Simulation summary

crystal & space group & system & functional & remark & mean electron mass [electron masses] & lab value \\
\hline
strontium calcium titanium oxide (Sr2CaTi3O9) & P4/mmm & at 1.5 GPa & GGA-PBEsol & - & 0.53 & - \\
lead tin titanium oxide (Pb2SnTiO6) & Pmm2 & - & GGA-PBE & - & 0.81 & - \\
aluminum indium gallium oxide (AlIn2GaO6) & R3 & - & GGA-PBE & - & 0.22 & - \\
Y2GaInN4 & I-4m2 & - & AM05 & - & 0.20 & - \\
K2S & Pnma & on the lattice of Rb2S & mBJ & - & 0.48 & - \\
defect chalcopyrite mercury indium selenide & - & - & r²SCAN & - & 0.12 & - \\
CaPbHfTiO6 & Pm & at 12 GPa & r²SCAN & doubtful: the cells may differ in a second way, such as a distortion that only some of them made, so their differences needn't come from the stated change & 0.77 & - \\
silver bismuth chloride (AgBiCl4) & C2/m & - & vdW-DF-C09 & - & 0.73 & - \\
GeTi3O8 & Pmmm & on the lattice of GeSn3O8 & PW91 & - & 0.35 & - \\
titanium dioxide & Fd-3m & at 1.5 GPa & GFN1-xTB (tight binding) & - & 1.70 & TiO2 (anatase, I41/amd) at ambient pressure: electron mass 1 m_e (single crystal) \\
magnesium zinc tungsten oxide (MgZnW2O8) & P2 & +2.4% uniaxial strain along [001], other dimensions held & GGA-PBEsol & - & 2.14 & - \\
potassium silver selenide (K5AgSe3) & P-62m & - & rSCAN & - & 0.29 & - \\
SnSi7C8 & P3m1 & -1.2% biaxial strain in the (0001) plane & GGA-PBEsol & - & 0.38 & - \\
Ba2PbTi3O9 & P-3m1 & - & r²SCAN & - & 0.66 & - \\
MgZnHf2O6 & R3 & - & r²SCAN & - & 0.44 & - \\
gold scandium oxide (AuScO2) & P63/mmc & -1.5% biaxial strain in the (0001) plane & revPBE & - & 0.58 & - \\
Zr2As3PS12 & Pm & - & BLYP & - & 0.65 & - \\
Y2TaNbO8 & C2 & - & GGA-PBE & - & 3.41 & - \\
Si2CO6 & C222 & - & LDA & - & 1.72 & - \\
K3NaTe2O6 & P-3 & -3.6% biaxial strain in the (0001) plane, other dimensions held & r2SCAN+D4 & - & 1.17 & - \\
SnSi5C6 & C2 & +1.6% biaxial strain in the (100) plane & GGA-PBEsol & - & 0.29 & - \\
HfTe2I2 & - & sheet & r²SCAN & - & 0.78 & - \\
Sn2Ge2Se3Te & Pm & +0.8% uniaxial strain along [010] & GLLB-SC & - & 0.22 & - \\
LaSiGeTaO8 & I-4m2 & +1.5% biaxial strain in the (100) plane & GGA-PBEsol & doubtful & 2.02 & - \\